First-principles data

When a short-circuited Ru(0001)/Hf0.5Zr0.5O2(001)/Ru(0001) capacitor with a polar Pca2_1 film (8 cation planes thick, ordered alloy, hcp Ru strained to fit the film, abrupt single-domain model, polarization counted from cubic fluorite, planes counted from the interface that the polarization points away from) is calculated with r2SCAN+rVV10 (remark: not checked against measurements; the electrode is strained by up to 5.9%), the cation ⟨q_Bader⟩ in cation layer 1 is 2.58 e, the cation ⟨q_Bader⟩ in cation layer 2 is 2.67 e, the cation ⟨q_Bader⟩ in cation layer 3 is 2.67 e, the cation ⟨q_Bader⟩ in cation layer 4 is 2.67 e, the cation ⟨q_Bader⟩ in cation layer 5 is 2.67 e and the cation ⟨q_Bader⟩ in cation layer 6 is 2.67 e.